Simulation summary

## OH adsorbate on the Mo(110) slab with a pre-existing adlayer of 2.3 Cp rings/nm², 1.75 nm² cell
RPBE//rev-vdW-DF2 results
remark: the same calculation in rev-vdW-DF2 missed its lab check on clean surfaces; the clean surface's cell may differ in width
E_ads − E_ads(clean surface), positive if weaker: 0.28 eV